Simulation summary

1. clean Ru(0001) vs. amorphous SiO2 with 4.1 OH/nm², initial uptake of tetrakis(dimethylamido)titanium after the inhibitor acetic acid (100 Pa; a layer with a one-molecule gap in each cell wherever it stays), precursor at 10 Pa: transition-state theory on rev-vdW-DF2//r²SCAN+rVV10 (no better than guessing on published processes) (remark: this method missed its lab check on sticking probabilities; first steps on ideal surfaces, not a film's selectivity; one patch of a glass that a learned potential made; the slab has a lower form; this approach missed its lab check on selectivity; uptake on Ru(0001) is rough; uptake on SiO2 is rough) log10 of the uptake rate on Ru(0001) over that on SiO2 (150 °C) -19.7